Sc diffusion via vacancies in hexagonal Pd2Si in P-62m (on Pd's site, paired with a vacancy of Pd, rich limits set by the pure elements or spontaneous vacancies, ignoring other compounds) was studied in RPBE on r2SCAN geometries (remark: the same calculation in r2SCAN missed its lab check; diffusion in real samples may be far faster), where its diffusion activation energy at the equilibrium vacancy concentration under Pd-rich conditions equals 2.43 eV and its diffusion activation energy at the equilibrium vacancy concentration under Si-rich conditions equals 1.44 eV.